Crystal, Case, Functional, Hirshfeld charge on Ru in the product [e]
gas-phase oxidative addition Ru(cymene) + PH3 → RuH(cymene)(PH2), cymene: p-cymene, ωB97X-D3(BJ), 0.18